DFT results

* NaP15 (P-1), V_{P} defect, Wyckoff position 2i (0.11, 0.91, 0.35), at the chemical potential limit that most favours the defect: r2SCAN+rVV10 with HSE06 band edges (remark: further charges may be stable) defect formation energy at mid-gap 1.48 eV
* WPuC2 (Pnma), (100)-oriented surface, C termination above C and PuW: DFT-r2SCAN direction-averaged surface stress (tensile positive) -3.6 N/m
* marcasite FeS2 (Pnnm), neutral Fe vacancy, Fe-rich: DFT-r2SCAN unrelaxed defect formation energy 3.23 eV, ΔM_net 2 μB
* InAgSeS (I212121), V_{Se} defect, in the growth limit that most favours this defect: r2SCAN+rVV10 with HSE06 band edges (remark: further charges may be stable) defect formation energy at mid-gap 1.59 eV
* C15 Rh2Eu, (111)-oriented surface, Eu termination above 3 Rh: DFT-r2SCAN electron work function 1.9 eV
* diamond cubic Si (Fd-3m), Ge_{Si}-Bi_{Si} pair: DFT-HSE06 binding energy of the complex for E_F at the VBM (> 0 is attractive) 0.03 eV, binding energy of the complex for E_F at midgap (> 0 is attractive) 0.03 eV, binding energy of the complex for E_F at the CBM (> 0 is attractive) -0.01 eV, binding energy of the complex for neutral pair from neutral constituents (> 0 is attractive) -0.01 eV
* β-ZrBaF6, Er_{Ba} defect: r2SCAN with HSE06 band edges (remark: further charges may be stable) FWHM at 300 K of the luminescence from hole capture by a centre of charge 0 0.80 eV
* Ruddlesden–Popper Ti2Sr3O7, Li_{Sr} defect, Wyckoff 4e, x = 0, y = 0, z = 0.18: r2SCAN with HSE06 band edges (remark: further charges may be stable) N_unpaired (q = +2) 1, N_unpaired (q = -1) 0.00